DFT results

compound  case  functional  remark  ⁴⁷Ti quadrupolar coupling constant [MHz]
anatase (titanium dioxide)  N atom occupying an O lattice site paired with a Mg atom occupying a Ti lattice site (NO–MgTi), charge 0, spin 1/2, about Cs symmetry, nucleus: Ti with 5 O at 1.77 to 2.06 Å and 1 N at 2.02 Å, 2.02 Å from the atom with the most spin  PBEsol on HSE06 geometries  the sign means little, as η is near 1  37.7